Simulation summary

According to HSE06, a C substitutional on N (CN) in orthorhombic ZnSiN2 (Pna2_1) (site 4a at 0.11 0.15 0.41) has a transition level above valence band (+1/0) of 0.63 eV, a transition level below conduction band (+1/0) of 4.20 eV, a transition level above valence band (0/-1) of 1.69 eV and a transition level below conduction band (0/-1) of 3.15 eV. At the r2SCAN level, a (0 1 0)-oriented Ba4Sn3O10 surface (Cmce) (outermost layer O, subsurface Ba and Sn, from the bulk band edges) shows an electron affinity of 0.9 eV. At the r2SCAN with HSE06 band edges level, Al on Be's site in Zn3BeS4 (I-42m) (remark: further charges may be stable) shows a transition level above valence band (+1/-1) of 3.68 eV and a transition level below conduction band (+1/-1) of 0.32 eV. At the r2SCAN with HSE06 band edges level, a vacant Bi site (VBi) in Ti2Ir2BiAs (Pm) (site 1a at 0.49 0 0.01) shows a unpaired electrons (charge +1) of 0.00, a unpaired electrons (charge 0) of 1 and a unpaired electrons (charge -3) of 2. According to r2SCAN with HSE06 band edges, Si vacancy in Li5La5Si4N12 (P-4b2) has a unpaired electrons (charge +2) of 0.00, a unpaired electrons (charge +1) of 1, a unpaired electrons (charge 0) of 0.00, a unpaired electrons (charge -1) of 1, a unpaired electrons (charge -2) of 0.00 and a unpaired electrons (charge -4) of 0.00. According to r2SCAN with HSE06 band edges, a S substitutional on P (SP) in Cu2P7 (C2/m) (site 8j at 0.12 0.34 0.17) has a zero phonon line (hole capture at charge -1) of 0.95 eV, a relaxation energy (hole capture at charge -1) of 0.07 eV, an emission peak if radiative (hole capture at charge -1) of 0.87 eV and an emission width at 300 K (hole capture at charge -1) of 0.15 eV. At the r2SCAN+rVV10 level, a (0 0 1)-oriented In2BiAs surface (I-42d) (outermost layer half a plane of In, subsurface BiAs) shows a surface energy of 0.6 J/m2. According to r2SCAN with HSE06 band edges, a S substitutional on Se (SSe) in marcasite-type FeSe2 has a zero phonon line (electron capture at charge +1) of 1.26 eV, a relaxation energy (electron capture at charge +1) of 0.17 eV, a mean phonon energy (electron capture at charge +1) of 33 meV, a lower bound on the Huang Rhys factor (electron capture at charge +1) of 5.2, a classical barrier to nonradiative capture (electron capture at charge +1) of 1.76 eV and an emission peak if radiative (electron capture at charge +1) of 1.09 eV. At the r2SCAN with HSE06 band edges level, a H interstitial defect (H_i) in CuZn2AlSe4 (I-42m) shows a transition level above valence band (+1/-1) of 1.27 eV and a transition level below conduction band (+1/-1) of 0.97 eV. According to HSE06, the complex formed by a C substitutional on N and a Be substitutional on Al (CN–BeAl) in AlN (remark: Be_Al–C_N(+6) can rearrange into a lower defect; Be_Al–C_N(+6) may not be converged) has a metastable transition level above valence band (+6/+5) of 0.52 eV and a metastable transition level below conduction band (+6/+5) of 5.08 eV. At the HSE06 level, a (1 0 0)-oriented Ba2Ti6O13 surface (C2/m) (outermost layer half a plane of O, subsurface Ba, from the bulk band edges) shows an electron affinity of 1.9 eV. At the r2SCAN level, a random alloy of NbVCAs (P63/mmc) shows a mixing energy of 36.3 meV/atom, an interaction parameter of 0.290 eV per shared site, a density of 7.29 g/cm³ and a volume above Vegard's law of 0.9 %. According to r2SCAN with HSE06 band edges, a vacant Na site (VNa) in NASICON-type NaHf2(AsO4)3 (remark: further charges may be stable) has a zero phonon line (electron capture at charge 0) of 4.96 eV, a relaxation energy (electron capture at charge 0) of 1.57 eV, a mean phonon energy (electron capture at charge 0) of 63 meV, a lower bound on the Huang Rhys factor (electron capture at charge 0) of 25.1, a classical barrier to nonradiative capture (electron capture at charge 0) of 1.83 eV and an emission peak if radiative (electron capture at charge 0) of 3.39 eV. According to r2SCAN, a (1 1 0)-oriented AgNb3O8 surface (Ibam) (outermost layer 3 O, subsurface Ag2Nb2, from the bulk band edges) has an electron affinity of 4.1 eV. According to r2SCAN, aluminum dissolved at low concentration in BaIn4 (I4/mmm) (remark: it replaces In) has a heat of solution at saturation of 0.02 eV and a change of volume of -9.7 Å³ per solute atom. According to HSE06, a (1 0 1)-oriented Ti2Ni2GaSb surface (I-42d) (outermost layer TiSb, subsurface Ni and TiGa, from the bulk band edges) has an ionization potential of 4.7 eV. According to r2SCAN with HSE06 band edges, the O self-interstitial (O_i) in Ca5Ge3O11 (P-1) has a transition level above valence band (+1/0) of 0.70 eV, a transition level below conduction band (+1/0) of 4.49 eV, a transition level above valence band (0/-1) of 2.45 eV, a transition level below conduction band (0/-1) of 2.74 eV, a transition level above valence band (-1/-2) of 2.73 eV and a transition level below conduction band (-1/-2) of 2.47 eV. According to r2SCAN, a random alloy of Zn0.733Pd0.267S (F-43m) has a mean sizes of spin moments in atomic spheres (Pd) of 0.14 μB. At the r2SCAN level, a (2 0 -1)-oriented Sc8Te3 surface (C2/m) (outermost layer Te, subsurface Sc (out of ScTe) and Te and, on the other side, outermost layer Te (out of ScTe), subsurface ScTe) shows a mean surface energy of 0.91 J/m² and a mean tensile surface stress averaged over directions of 0.5 N/m. At the r2SCAN level, a self-trapped electron in Mg3HgS4 (P-43m) (remark: no self-trapped carrier was found) shows a trapping energy of 0.00 eV. At the HSE06 level, Cu migration by the interstitial mechanism in GaN (wurtzite, charge +1) (remark: this method missed its lab check) shows a migration barrier (within the (0 0 1) plane) of 0.75 eV. At the r2SCAN with HSE06 band edges level, S on N's site in SrSi7N10 (Pc) (site 2a at 0.2 0.16 0.33) shows a zero phonon line (hole capture at charge -1) of 3.32 eV, a relaxation energy (hole capture at charge -1) of 1.40 eV, a mean phonon energy (hole capture at charge -1) of 66 meV, a classical barrier to nonradiative capture (hole capture at charge -1) of 0.66 eV, an emission peak if radiative (hole capture at charge -1) of 1.92 eV and an emission width at 300 K (hole capture at charge -1) of 0.77 eV. According to r2SCAN, a (1 1 0)-oriented NH4BePO4 surface (Pna2_1) (outermost layer half a plane of O, subsurface 2 H, from the bulk band edges) has an ionization potential of 6.7 eV. According to r2SCAN+rVV10, a neutral vacant Mg site (VMg) in SrCaMgAs2 (Cmc2_1) (Mg-rich) has a formation energy of 3.0 eV.